Computed values

| Formula | Theory | Remark | Result |
|---|---|---|---|
| AlN(10-10) surface with every topmost Al capped by one OH and every topmost N by one H | r2SCAN on r2SCAN+rVV10 geometries | the surface is metastable, as it has a lower form | ion-clamped dielectric constant in the middle of a thin slab, in the out-of-plane direction 4.1 |
| fluorinated bixbyite In2O3(111) surface (10.1 F/nm²) | r2SCAN on r2SCAN+rVV10 geometries | one of several forms of this termination | ion-clamped dielectric constant in the middle of a thin slab, in the out-of-plane direction 4.3 |
| bare Si(100) in the p(2×2) buckled-dimer reconstruction | r2SCAN on r2SCAN+rVV10 geometries | - | ion-clamped dielectric constant in the middle of a thin slab, in the out-of-plane direction 13.0 |
| fluorinated α-Al2O3(1-102), with 8.2 terminal F and 8.2 bridging F per nm² | r2SCAN on r2SCAN+rVV10 geometries | the surface is metastable, as it has a lower form | ion-clamped dielectric constant in the middle of a thin slab, in the out-of-plane direction 3.1 |
| Ge(100)-2×1 surface saturated with H–Ge–Ge–OH dimers, all oriented the same way within a row | r2SCAN on r2SCAN+rVV10 geometries | - | ion-clamped dielectric constant in the middle of a thin slab, in the out-of-plane direction 13.7 |
| fluorinated (110) surface of rutile TiO2 with 5.2 terminal and 5.2 bridging F atoms per nm² | r2SCAN on r2SCAN+rVV10 geometries | one of several forms of this termination; the surface is metastable, as it has a lower form | ion-clamped dielectric constant in the middle of a thin slab, in the out-of-plane direction 6.0 |
| amorphous InGaZnO4 (cooled at 270 K/ps) | DD-PBE0 | a learned potential made the glass | high-frequency dielectric constant 3.58 |